Calculated properties

[r2SCAN+rVV10//rev-vdW-DF2] dissociation of adsorbed NO into adsorbed N and adsorbed O on Si-terminated RhSi(011) with the MnP structure (b < a < c setting) (remark: the same calculation in rev-vdW-DF2 missed its lab check): activation barrier relative to the adsorbed reactant = 0.39 eV
[optB88-vdW//rev-vdW-DF2] the reaction AlH3Cl* → AlH2Cl* + H* on Al-terminated Al3Ti(110) (remark: the same calculation in rev-vdW-DF2 missed its lab check; the saddle is mainly another motion than the bond's breaking): activation barrier relative to the adsorbed reactant = 0.19 eV